[DFT (r2SCAN)] BaNi2Ge2 (105) (I4/mmm, no. 139), spin polarization neglected: surface formation energy = 0.80 J/m2
[DFT (r2SCAN)] Ni4SiB (Pnma, no. 62): crystal density = 7.81 g/cm³, decomposition energy (negative if stable) = 24 meV/atom, cohesive energy per atom = 5.31 eV/atom, density of states at the Fermi energy = 0.49 per eV per atom
[G0W0 from r2SCAN (with r2SCAN's spin-orbit coupling added)] Pt5Hf4SnS20 (C2/m, no. 12): calculated E_g^dir (G0W0+SOC) = 2.00 eV, calculated energy difference between the lowest direct and fundamental quasiparticle gaps (G₀W₀ including spin–orbit coupling) = 0.11 eV
[r2SCAN+rVV10] Si2OS3 (P2/c, no. 13): formation energy from the elements = -1.27 eV/atom
[hybrid DFT (HSE06)] Cu3GeTa2NbO11 (C2/c, no. 15), temperature: 300: isotopically pure mean κ_L at room temperature (HSE06, BTE) = 2.27 W/m·K, four-phonon scattering fraction for heat-carrying phonons at room temperature (BTE, HSE06) = 23.9 %, Λ_50 at room temperature (phonon BTE, HSE06) = 7.8 nm
[r2SCAN+rVV10] ScZr7N8 (P-6m2): net spin moment = 0.00 μB per atom
[r2SCAN+U+rVV10] Cu(BF4)F (Pnma, no. 62): largest site-resolved magnetic moment = 0.81 μB, saturation magnetization = 0.00 T, E(lowest non-FM order) − E(FM) = -19 meV per magnetic atom
[r2SCAN+rVV10] In4Se3S (P63mc, no. 186): modulus of rigidity (G) = 16 GPa, Young's modulus E = 40 GPa
[DFT-PBEsol] PaUTi (P-6m2, no. 187): modulus of rigidity (G) = 104 GPa, Young's modulus E = 246 GPa
[r2SCAN+rVV10] NaMg2BiSe (22-1) (P21/c, no. 14): surface formation energy = 0.48 J/m2
[DFT (r2SCAN)] C29H4 (P-1): net spin moment = 0.00 μB per atom
[DFT (r2SCAN)] MnZn3 (0001) (P63/mmc, no. 194): workfunction = 4.38 eV
[DFT (r2SCAN)] Bi7Pt10O24 (P1, no. 1): net spin moment = 0.00 μB per atom
[hybrid DFT (HSE06)] Li2CuIn2AlTe6 (I-42d): calculated E_gap = 2.04 eV
[DFT (r2SCAN)] Zn4Be13S16 (C2, no. 5): net spin moment = 0.00 μB per atom
[hybrid DFT (HSE06)] KScVO4F (Pna21, no. 33): calculated E_gap = 5.09 eV
[DFT (r2SCAN)] InTaCl3 (R-3, no. 148): net spin moment = 0.00 μB per atom
[DFT (r2SCAN)] CuZn2Au3Si2Te8 (102) (P-4, no. 81): surface formation energy = 0.27 J/m2
[DFT (r2SCAN)] CaRh3Ga2 (P6/mmm): r2SCAN square-wire resistivity ρ (w = 8 nm, T = 300 K) = 12.5 μΩ-cm
[r2SCAN+rVV10] PtSnS4 (P-3m1), (01-14) surface: surface formation energy = 0.64 J/m2
[DFT (r2SCAN)] Lu3ZrHgTl3 (R-3m, no. 166): mean atomic volume = 24.2 Å³ per atom
[r2SCAN+U] delafossite AgCoO2 (R-3m), temperature: 300, grain: 50: largest principal value of the r2SCAN+U BTE lattice thermal conductivity tensor at room temperature = 98.19 W/m·K, average κ_L at room temperature without isotope scattering (r2SCAN+U, phonon BTE) = 80.78 W/m·K, four-phonon scattering fraction for heat-carrying modes at room temperature from the Boltzmann transport equation with r2SCAN+U = 10.0 %, r2SCAN+U BTE phonon MFP at 50% thermal conductivity accumulation at room temperature = 101.3 nm, a-axis lattice thermal conductivity κ_lat at room temperature (r2SCAN+U, phonon BTE) = 98.19 W/m·K, lattice contribution to the thermal conductivity along b at room temperature (Peierls–Boltzmann equation, r2SCAN with a Hubbard U correction) = 98.19 W/m·K
[isotropic Eliashberg theory in r2SCAN] Li2MgMo6CN8 (R3m, no. 160): isotropic Eliashberg T_c = 0.0 K
[Boltzmann equation in r2SCAN+U+rVV10] beta-vanadium(V) oxide (P21/m, no. 11), temperature: 300: r2SCAN+U BTE lattice thermal conductivity κ_lat at room temperature, averaged over x, y and z = 6.65 W/m·K, minimum over directions of the lattice thermal conductivity κ_l at room temperature from Boltzmann transport using r2SCAN with a Hubbard U correction = 2.49 W/m·K, phonon thermal conductivity anisotropy factor at room temperature (most over least conductive direction, vdW-corrected r2SCAN+U) = 4.6, mean relative phonon linewidth at room temperature (dispersion-corrected r2SCAN+U) = 2.4 %, wave-like tunneling fraction of the lattice thermal conductivity at room temperature from the Boltzmann transport equation with r2SCAN+U = 8.00 %; vs experimental value: V2O5 (Pmmn): thermal conductivity 4.4 W/(m K) (298 K)